[r2SCAN] low-density a-InGaZnO4 (5.24 g/cm³) with interstitial H, charge state +1, OH group bound to Ga (1.88 Å) and Zn (2.17 Å) through O, H···O distance to the next O 2.24 Å (remark: a learned potential made the glass; this method's wavenumbers just missed their lab check): harmonic O-H stretch wavenumber = 3632 cm-1, O-H bond length = 0.972 Å, Bader charge of H = 0.60 e
[transition-state theory on rev-vdW-DF2//r2SCAN+rVV10] a-HfO2 (6.7 OH/nm²), reaction O-H* + HfCp(NMe2)3 → O-Hf(C5H5)(NMe2)2* + HNMe2 (HfCp(NMe2)3 = (cyclopentadienyl)tris(dimethylamido)hafnium) at a full inhibitor layer of hexafluoroacetylacetone (enol) (bound by Hhfac + OH* → C5HO2F6* + H2O; 2.5 per nm²), less one molecule per cell,, lateral cell area 1.19 nm², under 10 Pa of gas (remark: not checked against measurements; from a constrained structure, not a true saddle; one patch of a glass that a learned potential made; the reference layer relaxed to a lower form; with estimated vibrations): log10 of the net rate per site in s⁻¹, ignoring competing reactions (150 °C) = -11.5, log10 of the net rate per site in s⁻¹, ignoring competing reactions (250 °C) = -10.7, log10 of the net rate per site in s⁻¹, ignoring competing reactions (350 °C) = -10.1
[r2SCAN ΔSCF on r2SCAN+rVV10 geometries] AlN (10-10) face with all top aluminum sites singly occupied by NH2 and all top nitrogen sites singly occupied by hydrogen, N atom (in CH5AlN; bonded to 2 H and Al; accepting 2 H bonds from N, donating an H bond to N) of the adsorbed product of the step N-AlMe2* + NH3 → N-AlMe(NH2)* + CH4 (earlier: AlMe3 monomer binds at N-H and loses Me as CH4), adsorption density 1.08 nm⁻² (remark: not checked against measurements; the product may have lower forms): core-level N 1s binding-energy shift (relative to N bonded to 3 H in gaseous NH3) = -3.80 eV, initial-state part of the N 1s shift (relative to N bonded to 3 H in gaseous NH3) = -1.29 eV, final-state (screening) part of the N 1s shift (relative to N bonded to 3 H in gaseous NH3) = -2.51 eV
[optB88-vdW//rev-vdW-DF2] dissociation of adsorbed CH2C(O)CHC(O)O into adsorbed CH2C(O)CHCO and O on Cu(111) (remark: not checked against measurements): reaction energy (each species adsorbed separately) = 0.95 eV
[ωB97M-V/SMD//B3LYP-D4] HF2⁻-mediated Hf–O bond cleavage in the Hf(OH)3-OSi(OH)3 cluster model of hafnium silicate in aqueous solution, plus 3 explicit H2O, etchant conc. 1 M, route beginning with attachment of the incoming group to the metal (remark: this method missed its lab check; the change with temperature is unreliable; rough, as its top isn't a saddle; the metal has fewer neighbors than in many solids, so may react far more easily than its film; the metal may hold too few waters; ωB97M-V's barriers on metals are below measured ones; forms with a further bridge, which can be much lower, were left out): Gibbs energy barrier at 80 °C (largest rise from the reactants or any minimum reached first) = 61.3 kJ/mol, log10 of the Eyring rate per bond in s⁻¹ (80 °C, 1 mol/L of etchant) = 3.8
[LC-ωPBE-D3(BJ)/SMD//B3LYP-D4] aqueous Si-Cl bond breaking on post-halogen-etch Si (Si(SiH3)3-Cl cluster) with H3PO4 as the attacking species, 3 additional explicit water molecules, 1 M etchant, associative mechanism (remark: this method missed its lab check; no saddle was found, so a constrained structure stands in for it): Gibbs energy of the second transition state relative to the separated reactants (Si-Cl breaks, 25 °C) = 73.4 kJ/mol
[HSE06 on r2SCAN geometries] non-crystalline In–Ga–Zn oxide with [In]:[Ga]:[Zn] = 1:3:6, O atom (bonded to 1 In, 1 Ga and 2 Zn; 3.90 Å from the defect) at interstitial H (charge -1; as a hydroxyl; nearest metals Zn at 2.4 Å, Ga at 2.4 Å, Zn at 2.6 Å, Ga at 2.9 Å and Zn at 3.2 Å) (remark: such values missed their lab check; a learned potential made the glass; it may ionize in a larger cell; metals trap two of the electrons, and in HSE06 such forms are almost never as stable as charge +1): quadrupole coupling C_Q of ¹⁷O = -2.51 MHz
[B2GP-PLYP-D3(BJ)//ωB97X-D3(BJ)] gas-phase dissociative ionization e⁻ + HMe-amd → CH3NCCH3⁺ + NHMe + 2 e⁻, parent molecule: N,N'-dimethylacetamidine (remark: this method's mean absolute error is over its lab check's limit): thermochemical threshold energy at 0 K = 9.33 eV